crystal	symmetry	system	functional	remark	oxygen 1s core-electron binding energy minus its value at the same site in the defect-free lattice [eV]	ΔE_B(O 1s) relative to the perfect-crystal O site average [eV]	initial-state term of ΔE_B(O 1s) (defective minus perfect crystal, same site) [eV]	final-state relaxation contribution to the O 1s BE shift from the perfect-lattice value at the same site [eV]
monoclinic HfO₂	P2₁/c	pair made of an O vacancy defect and Hf-site Sn, charge +2, on the O site with 3 Hf at 2.04 to 2.14 Å, atom: O with 3 Hf at 2.08 to 2.41 Å and 1 Sn at 2.13 Å, 2.1 Å from the defect	r2SCAN ΔSCF	such values missed their lab check	0.90	1.14	1.10	-0.20